DFT results

We ran RPBE on rescaled rev-vdW-DF2 geometries on subsurface H_i in Ru(10-11) (adsorbate density 15.1 H nm⁻² (10/cell), lowest-energy position of the weakest-bound atom for depths from 2.15 to 4.3 Å, remaining adsorbates on the surface) (remark: the same calculation in rev-vdW-DF2 missed its lab check on pure metals) and found that its ΔE relative to on-surface H is 0.72 eV.

We ran HSE06 on F on O's site next to a vacancy of Ga in β-Ga2O3 (C2/m) (on the Ga site with 4 O neighbours at a mean 1.84 Å and the O site with 3 Ga neighbours at a mean 1.91 Å, net spin 3 μB at charge +1 and 2 μB at charge 0, in a metastable form at charge 0) (remark: the spin is unsure) and found that its configuration-coordinate difference ΔQ between the q = +1 and q = 0 equilibrium geometries is 2.45 amu^½ Å and its largest single-atom relaxation between charge states +1 and 0 is 0.14 Å.

When a C–Si defect pair (C_O–Si_Hf) in m-HfO₂ (O site, CN = 4 (Hf), d_avg = 2.20 Å, M = 1 μB (q = +1), 0 μB (q = 0)) is calculated with HISS (remark: it has rearranged away from the named sites; one charge is never the lowest (negative U); the host also self-traps holes; such values missed their lab check), the spectral width of the emission at T = 0 K (h⁺ capture, initial q = 0) is 0.56 eV.

When a Co substitutional on Pb (Co_Pb) in galena (PbS) is calculated with DD-RSH-CAM (remark: this method missed its lab check), the only stable charge state is 0.00 e.

When In migration by the vacancy mechanism in WC (P-6m2) (on C's site, paired with a vacancy of C) is calculated with r2SCAN, the Bader charge on In at the saddle point is 0.10 e, the local magnetic moment on In in the transition state is 0 Bohr magnetons, the V_rel (saddle point) is 18.6 Å³, the shortest In–C separation in the transition-state geometry is 2.09 Å and the shortest In–W separation in the transition-state geometry is 2.36 Å.

When the band of the umbrella of CH3 bonded to N (mixed with the antisymmetric deformation of CH3 bonded to N; 6 modes per cell) at the reacting site after the step O-H* + Hf(NMe2)4 → O-Hf(NMe2)3* + HNMe2 on OH/NH-terminated β-Si₃N₄(0001) (6.0 OH nm⁻², 6.0 NH nm⁻²) (in-plane cell area of 1.5 nm²) is calculated with PBEsol (remark: not checked against measurements; the product may have lower forms; rough, from few k-points), the IR intensity per cell summed over both in-plane directions is 26 km/mol.

We ran r2SCAN+rVV10 on the band of the bend of CH bonded to two C and Hf (mixed with the C-C stretch of CH bonded to two C and Hf; umbrella of CH3 bonded to N; the highest in wavenumber of 6 such; 3 modes per cell) at the reacting site before the step O-Hf(C5H5)(NMe2)(OH)* + H2O → O-Hf(C5H5)(OH)2* + HNMe2 (earlier: HfCp(NMe2)3 binds at O-H and loses NMe2 as HNMe2, then H2O replaces the grafted group's NMe2 with OH, releasing HNMe2) on Q³ α-cristobalite SiO₂(101) surface (4.9 SiOH nm⁻²) (in-plane cell area of 1.6 nm²) and found that its contribution of the assigned motion to the band is 45 %.

We ran r2SCAN on an added chlorine atom in amorphous Ta₄N₅ (mean of the values at each cell's most stable position) (remark: a most stable site has a host atom moved to another place, and a lower one may have been missed; a learned potential made the glass) and found that its nearest-neighbour count of Cl is 5.

When the reaction GeH3SiH3(g) → GeH2SiH3* + H* (dissociative adsorption) at neighbouring atoms of two dimers in one row (bare Si and bare Si) on bare (001) face of silicon in its (2×1) phase (in-plane supercell area of 2.36 nm²) is calculated with RPBE//r2SCAN+rVV10 (remark: r2SCAN+rVV10 missed its lab check on barriers), the forward barrier from the adsorbed state is 0.21 eV, the E(TS) − E(separated reactants) is 0.27 eV, the reverse barrier height is 1.77 eV and the overall reaction barrier, taken as the largest uphill energy difference from any earlier to any later state is 0.27 eV.

We ran TASK on r2SCAN geometries on InP (F-43m) with Hg on 1.56% of the In sites (3.1×10²⁰ cm⁻³) (periodic array of neutral dopants, at the undoped r2SCAN+rVV10 lattice, no spin-orbit coupling) (remark: the same calculation in HSE06 missed its lab check) and found that its calculated host band gap change from the same number of free holes alone (jellium countercharge, no dopant atoms) is 0.007 eV, its absorption-edge upshift ΔE (undoped host + jellium, same hole concentration p) is 0.220 eV, its conductivity effective mass of the undoped host with an equal hole concentration in jellium is 0.488 m₀ and its unscreened plasma energy of the pristine host with as many holes and a uniform compensating background charge is 0.931 eV.

When substitutional Ta on the Ti site 1.0 Å below the Si-terminated C49-TiSi₂(021) surface (cell axes ordered a < c < b) is calculated with rev-vdW-DF2 (remark: this method missed its lab check on pure metals; the real surface would probably be partly covered by its own adatoms), the Ta-for-Ti substitution energy vs. solid tantalum and titanium is 0.54 eV and the impurity segregation energy, E(this site) − E(same site type 4.5 Å deep) is -0.07 eV.

We ran HSE06 on a Ge substitutional on Hf (Ge_Hf) in ordered Hf₀.₅Zr₀.₅O₂ (Pc) (total magnetization (μB): 0 for q = 0, 1 for q = -1) (remark: one charge is never the lowest (negative U); one vibration describes it poorly; the host also self-traps holes; from an extrapolated curve; such barriers missed their lab check, and real ones can be far lower) and found that its non-radiative hole-capture barrier by Marcus theory, starting from charge state -1 is 0.76 eV.

When the reaction [Sc(C₆H₅O₂)(H₂O)₆]²⁺ ⇌ [Sc(C₆H₄O₂)(H₂O)₄]⁺ + 2 H₂O + H⁺ in aqueous solution (ligand, in any protonation state: catecholate) is calculated with PBE0-D3(BJ)/SMD//B3LYP-D4 with no outer waters and a literature proton hydration energy (remark: the same calculation in ωB97M-V/SMD missed its lab check; the method's mean absolute error on like measurements is 4.1 log units), the pK_a at 25 °C is -2.6.

We ran HSE06 on Fe on Si's site in 3C-SiC (F-43m) (3C polytype, charge +2, spin 1, about Td symmetry, nucleus: C with 4 Si at 1.87 to 1.90 Å, 3.62 Å from the atom with the most spin, mean of 12 alike) (remark: may be spin-contaminated) and found that its A_iso(¹³C) is 0.49 MHz, its dipolar ¹³C hyperfine coupling constant T (A∥ = a_iso + 2T) is 0.61 MHz, its Voronoi spin population of the atom is -0.001 electrons and its atomic p spin population ρ_p (PAW sphere) is -0.001 electrons.

We ran r2SCAN on the C54 TiSi₂(001)/TiN(111) (Ti-terminated) coincidence interface with Sb at a substitutional Si site (most stable solute position, coverage one atom per 1.38 nm², 7:19 matching of surface cells, rotation 4.2°, TiN strain -3.1% and -3.6%, lattice setting a ≤ b ≤ c) (remark: an idealized interface, with no sites tried inside the TiN; may not be fully relaxed; the host has moments that may be an artifact; the interface was relaxed in a higher electronic state) and found that its closest Sb-Ti separation at the solute atom is 2.64 Å, its closest Sb-Si separation at the solute atom is 2.79 Å, its closest Sb-N separation at the solute atom is 3.63 Å, its net atomic charge of the Sb solute (Bader) is -0.95 e and its Voronoi volume of the Sb solute is 16.7 Å³.

We ran r2SCAN+rVV10//rev-vdW-DF2 on the reaction 3.362 W(s) + CH3CH(CH3)OH(g) → 0.02128 W17O47(s) + 3 WC(s) + 4 H2(g) (remark: not checked against measurements) and found that its electronic reaction energy ΔE_r is -0.80 eV, its Gibbs free energy of reaction at 200 °C and 1 bar partial pressure of each gas is -3.05 eV, its Gibbs free energy of reaction at 300 °C and 1 bar partial pressure of each gas is -3.33 eV and its Gibbs free energy of reaction at 400 °C and 1 bar partial pressure of each gas is -3.62 eV.

When a layer of atomic O on the Si-terminated hexagonal MoSi2(10-11) surface (9.8 O atoms/nm²) is calculated with r2SCAN+rVV10 on rescaled rev-vdW-DF2 geometries (remark: the same calculation in rev-vdW-DF2 missed its lab check on pure metals; the layer reconstructs the surface, and other reconstructions may be lower), the average adsorption energy per O atom relative to H₂O(g) − H₂(g), negative if exothermic is -1.46 eV.

When an O vacancy with added H near the interface of amorphous HfO2 on amorphous SiO2 (5.5 Å into the amorphous SiO2 from interface 1) is calculated with HISS (remark: one site in one model; not checked against measurements), the energy gain on capture of a free H atom (positive if bound) without change of the charge state +1 is 3.99 eV, the energy gain on capture of a free H atom (positive if bound) without change of the charge state 0 is 0.26 eV and the binding energy of H relative to a free H atom (positive if bound), Fermi level at midgap of amorphous HfO₂ is 2.12 eV.

We ran r2SCAN on K dissolved in VN (P-6m2) (rich limits from the elemental reference phases or the onset of spontaneous vacancy formation, neglecting secondary compound phases) (remark: this method missed its lab check; a structure wasn't relaxed in its final electronic state; this route is in doubt) and found that its equilibrium activation energy for diffusion by the V vacancy mechanism, relative to its most stable site (V-rich limit) is 6.30 eV and its activation energy for V-vacancy-mediated diffusion at equilibrium under N-rich conditions, referenced to the most stable site is 3.59 eV.

When the aqueous reaction SiF(SiH3)3 + HOCl → HCl + SiF(SiH3)2(OSiH3) (undissociated molecules at 1 mol/L in pure water, no explicit solvent) is calculated with r2SCAN-D4/SMD//B3LYP-D4 (remark: checked against only a few measurements), the reaction free energy at 25 °C is -423.1 kJ/mol.

When an O atom (neighbours Ga at 1.92 Å (which has 4 O), In at 2.24 Å (5 O), In at 2.24 Å (6 O), In at 2.27 Å (6 O); 1.68 Å from the defect) at an O vacancy with one H 3.7 Å away (charge +1; as H on metal; the missing O was bonded to 3 In and 2 Zn; the metals nearest to the vacant site are Zn at 2.2 Å, In at 2.2 Å, In at 2.3 Å, In at 2.5 Å and Zn at 2.5 Å) in amorphous mixed oxide of indium, gallium and zinc in the atomic proportions 2:1:3 is calculated with r2SCAN (remark: not checked against measurements; a learned potential made the glass; without the cell's charged background, about 0.2 eV higher per unit of positive charge; with the core hole its sign may differ), the O 1s binding energy shift without final-state effects, relative to the O average in the defect-free film is 0.18 eV and the initial-state chemical shift of the O 1s XPS binding energy from the same atom's defect-free value is 0.40 eV.

When a K substitutional on Al (K_Al) in YAl₃N₄ (Cm) (alloy with ordered site occupancy, 2a crystallographic site with 4 adjacent nitrogen atoms, 1.95 Å away on average, μ_i set to the energy per atom of each pure element) is calculated with r2SCAN with HSE06 band edges (remark: not checked against measurements), the formation energy for E_F in the middle of the band gap is 6.05 eV and the ground-state defect charge for E_F − E_V = E_g/2 is -2 e.

When a F–Ga defect pair (F_O–Ga_Zr) in m-ZrO₂ (lowest-energy configuration for each charge state) is calculated with DD-r2SCAN (remark: not checked against measurements), the relaxation volume for q = -2, E_F at the VBM is 15.2 Å³, the relaxation volume for q = -2, E_F at the CBM is 14.6 Å³, the rate of change of the formation energy with equibiaxial tensile strain in (001), charge -2, Fermi level at the top of the valence band is -200 meV/% and the formation energy change per unit tensile strain under [100] uniaxial stress, q = -2, E_F at the valence band maximum is -162 meV/%.

When the reaction Sn* + 4 Htfac(g) → Sn vacancy holding 4 H + Sn(tfac)4(g) (tfac = trifluoroacetylacetonate) at a top Sn atom (originally bonded to 5 O) on pristine rutile SnO₂(110) (surface area of 1.29 nm² per cell) is calculated with RPBE//r2SCAN+rVV10 (remark: r2SCAN+rVV10 missed its lab check on which materials etch; sensitive to the slab's thickness), the ΔE_rxn per atom removed (overall reaction) is 0.21 eV.